Si3H8 adsorbed on the Ni/Si-terminated (111) surface of NiSi at an acetylacetonate precoverage of 1.9 nm⁻², 1.54 nm² cell, acac: acetylacetonate; rev-vdW-DF2 (remark: an adsorbed state may be short-lived); longest Si-H bond length within the adsorbate 1.50 Å; longest Si-Si bond length within the adsorbate 2.35 Å